DFT results

AlIn2P3 [P6322] by WC -> density of states within about 0.4 eV of the Fermi energy 0.351 states/eV per atom